{"formula": "FeH₃Rb", "sg": "P6₃/mmc", "xc": "DFT-r2SCAN", "excess of the majority spin's squared plasma frequency over the minority's [eV²]": 1.1}